monoclinic CdH2O4Pt in C2/m, temperature: 300
functional: Boltzmann equation in PET-MAD, on a structure that the potential relaxed and DFT didn't
average lattice thermal conductivity at 300 K from the Boltzmann transport equation with a machine-learned potential: 18.41 W m⁻¹ K⁻¹
lattice contribution to the thermal conductivity at 300 K, maximum over all directions (Boltzmann transport, machine-learnt potential): 27.81 W m⁻¹ K⁻¹
phonon thermal conductivity κ_ph in the direction where it is lowest, from the Boltzmann equation with an ML potential at 300 K: 7.67 W m⁻¹ K⁻¹
κ_ph anisotropy ratio (max/min, 300 K, MLFF + BTE): 3.62
isotopically pure mean κ_L at 300 K (MLIP, BTE): 18.71 W m⁻¹ K⁻¹
average phonon linewidth as a percentage of frequency at 300 K from a BTE calculation with a machine learning potential (MLP): 1.67 %

orthorhombic BeSb2Sr2 in Ibam, temperature: 300
functional: Boltzmann equation in PET-MAD, on a structure that the potential relaxed and DFT didn't
average lattice thermal conductivity at 300 K from the Boltzmann transport equation with a machine-learned potential: 3.29 W m⁻¹ K⁻¹
lattice contribution to the thermal conductivity at 300 K, maximum over all directions (Boltzmann transport, machine-learnt potential): 3.83 W m⁻¹ K⁻¹
phonon thermal conductivity κ_ph in the direction where it is lowest, from the Boltzmann equation with an ML potential at 300 K: 2.64 W m⁻¹ K⁻¹
κ_ph anisotropy ratio (max/min, 300 K, MLFF + BTE): 1.45
isotopically pure mean κ_L at 300 K (MLIP, BTE): 3.32 W m⁻¹ K⁻¹
average phonon linewidth as a percentage of frequency at 300 K from a BTE calculation with a machine learning potential (MLP): 0.99 %

tetragonal Ag4In2Mg13PbTe20 in I-4, temperature: 300
functional: Boltzmann equation in PET-MAD, on a structure that the potential relaxed and DFT didn't
average lattice thermal conductivity at 300 K from the Boltzmann transport equation with a machine-learned potential: 1.92 W m⁻¹ K⁻¹
lattice contribution to the thermal conductivity at 300 K, maximum over all directions (Boltzmann transport, machine-learnt potential): 1.95 W m⁻¹ K⁻¹
phonon thermal conductivity κ_ph in the direction where it is lowest, from the Boltzmann equation with an ML potential at 300 K: 1.87 W m⁻¹ K⁻¹
κ_ph anisotropy ratio (max/min, 300 K, MLFF + BTE): 1.04
isotopically pure mean κ_L at 300 K (MLIP, BTE): 1.93 W m⁻¹ K⁻¹
average phonon linewidth as a percentage of frequency at 300 K from a BTE calculation with a machine learning potential (MLP): 1.86 %